{"formula": "hydroxylated m-HfO2(-111) with terminal and bridging OH coverages of 2.3 and 2.3 nm⁻²", "case": "surface Hf atom (bonded to 6 O and H; 1.9 Å below the adsorbate-free surface's top heavy atom) beside intact adsorbed SiH3Cl, surface coverage 0.76 nm⁻²", "xc": "PBEsol ΔSCF on r²SCAN+rVV10 geometries", "remark": "its lab check passed, but had no case like this; partly dissociated, with a bond stretched by over 18%; at best metastable, as a reacted form is lower; less sure for a transition metal in a compound", "Hf 4f7/2 relative binding energy (substrate line set to zero) [eV]": 0.05}